{"formula": "sinhalite (MgAlBO4)", "xc": "an optimally tuned hybrid (PBE-based)", "computed excess of the least direct gap over the band gap, by the optimally tuned hybrid [eV]": 0.07, "tuned share of exact exchange at short range [%]": 35.7, "spread of the Wannier function that it's tuned on [Å²]": 0.82}
{"formula": "CaNi3", "sg": "R-3m", "case": "(01-12)-oriented surface", "xc": "DFT (r2SCAN)", "surface energy [J/m2]": 1.51}
{"formula": "Sc4Ni3Ga", "sg": "Im-3m", "case": "(1 1 0)-oriented surface, no spin", "xc": "DFT (r2SCAN)", "surface energy [J/m2]": 1.38}
{"formula": "ScMn2", "sg": "Cmcm", "xc": "DFT (r2SCAN)", "bulk modulus [GPa]": 66}
{"formula": "ordered CaGeAs1.5P0.5", "sg": "C2", "case": "(3 0 -1)-oriented surface", "xc": "DFT (r2SCAN)", "remark": "perhaps lowered by a distortion", "surface energy [J/m2]": 0.57}
{"formula": "Cd2InMo3Se8", "sg": "R-3m", "xc": "DFT (r2SCAN)", "bulk modulus [GPa]": 70}
{"formula": "DyCu2Al", "sg": "P63/mmc", "xc": "phonons alone in r2SCAN, at 300 K", "mean free path of electrons at 300 K in r2SCAN, with any correction for spin-orbit coupling [nm]": 6.0, "phonon-limited resistivity at 300 K [μΩ cm]": 21.18}
{"formula": "Cu5Zn2Ge", "sg": "Pm", "xc": "DFT (r2SCAN)", "volume [Å³/atom]": 12.4}